Simulation summary

- AlGaIn6N8 [Pm], under an applied pressure of 6 GPa: DFT (PBE) unit-cell parameter a 5.936 Å, b-axis lattice constant 3.427 Å, unit cell dimension c 11.20 Å, mass density 6.542 g cm⁻³, ⟨d_NN⟩ 2.052 Å, shortest Ga–neighbor distance in the first coordination shell 1.922 Å
- NaNiTaO4 [P4322]: PBE+U unit-cell parameter a 6.237 Å, unit cell dimension c 8.810 Å